Computed values

We ran r²SCAN on ordered LaGe1.5Si0.5 (Fmmm) and found that its real permittivity ε′ at 633 nm is -3.6 and its imaginary relative permittivity (2nk) at 633 nm is 15.
We ran r2SCAN+rVV10 on Eu2Sr2P2O (I4/mmm) and found that its real permittivity ε′ at 633 nm is 7.0 and its imaginary relative permittivity (2nk) at 633 nm is 2.7.
We ran r2SCAN+rVV10 on Cu2SbSe3 (C2/m) and found that its real permittivity ε′ at 633 nm is 12 and its imaginary relative permittivity (2nk) at 633 nm is 6.5.
We ran r²SCAN on Zn5Rh6Sb (Immm) and found that its real permittivity ε′ at 633 nm is 1.3 and its imaginary relative permittivity (2nk) at 633 nm is 19.
When Ga2Pd2ScY (P-3m1) is calculated with r²SCAN, the real permittivity ε′ at 633 nm is -3.5 and the imaginary relative permittivity (2nk) at 633 nm is 12.
When La3Ni4 (Immm) is calculated with r²SCAN, the real permittivity ε′ at 633 nm is -4.4 and the imaginary relative permittivity (2nk) at 633 nm is 26.
We ran r²SCAN on Au2V (Immm) and found that its real permittivity ε′ at 633 nm is 7.0 and its imaginary relative permittivity (2nk) at 633 nm is 21.
We ran r²SCAN on AgPd (P-6m2) and found that its real permittivity ε′ at 633 nm is -5.6 and its imaginary relative permittivity (2nk) at 633 nm is 15.